Calculated properties

We ran DFT-PBE on InGaS3 (R32) and found that its lowest optical phonon at the zone centre (negative if imaginary) is 59.87 cm⁻¹.

When orthorhombic InGa$_{2}$Sb$_{3}$ (Imm2) is calculated with DFT-PBE, the lowest optical phonon at the zone centre (negative if imaginary) is 44.49 cm⁻¹.